First-principles data

Task: estimate the DFT-r2SCAN result for an O atom (bonded to 1 Ga and 2 Zn; 3.61 Å from the defect) at an O vacancy (charge +2; the missing O was bonded to 3 In and 1 Zn; nearest metals In at 2.2 Å, In at 2.3 Å, In at 2.6 Å, Zn at 2.7 Å and Ga at 3.1 Å) in InGaZnO₄ (amorphous, quench rate = 3 K/ps) (remark: not checked against measurements; a learned potential made the glass; without the cell's charged background, about 0.2 eV higher per unit of positive charge; with the core hole its sign may differ).
Answer: initial-state contribution to the O 1s binding energy shift from the average over O atoms in the defect-free film -0.23 eV and O 1s binding energy shift in the initial-state approximation, relative to the same atom without the defect 0.07 eV